monoclinic In2Ti2O7 (C2/m, no. 12) was studied in HSE06, where its theoretical energy gap equals 4.9 eV.

Within HSE06, trigonal Ra3In2MoO9 (P-3m1, no. 164) is found to have a theoretical energy gap of 3.0 eV.

monoclinic Ag2CuF6 (P21/c, no. 14) was studied in r2SCAN+U, where its theoretical energy gap equals 1.0 eV.

Within r2SCAN, Mg3TaIr4 (P4/mmm) is found to have a theoretical energy gap of 0.0 eV.

Within HSE06, UH2I2 (P-3m1) is found to have a theoretical energy gap of 2.5 eV.

rhombohedral MgMnSe2 (R3m, no. 160) was studied in HSE06, where its theoretical energy gap equals 3.2 eV.

K2IBr (R-3m) was studied in HSE06, where its theoretical energy gap equals 4.9 eV.

Within HSE06, CaY4Te5 (I4/m) is found to have a theoretical energy gap of 0.0 eV.

Within HSE06, KNaRuBr6 (P312) is found to have a theoretical energy gap of 1.6 eV.

cubic Pb2MnWO6 (Fm-3m, no. 225) was studied in HSE06, where its theoretical energy gap equals 2.5 eV.

Within HSE06, Ho2ScIn3Te6 (C2/m) (remark: 4f levels left out) is found to have a theoretical energy gap of 0.0 eV.

Within HSE06, orthorhombic NaPF6·H2O (Pnna, no. 52) is found to have a theoretical energy gap of 8.7 eV.

Within HSE06, monoclinic Li2Eu5O8 (C2/m, no. 12) is found to have a theoretical energy gap of 0.5 eV.

Within r2SCAN, orthorhombic MgZr2Rh2 (Immm, no. 71) is found to have a theoretical energy gap of 0.0 eV.

Within HSE06, monoclinic Sr2GaGeP (P21/m, no. 11) is found to have a theoretical energy gap of 0.4 eV.

Within HSE06, trigonal Fr3NaMn2Cl8 (P-3m1, no. 164) is found to have a theoretical energy gap of 5.3 eV.